PbHg4S3Te2 [I4/mmm]
functional: MS-PBEl
density of electronic states g(E) within roughly 0.2 eV on either side of the Fermi level: 0.333 states/eV per atom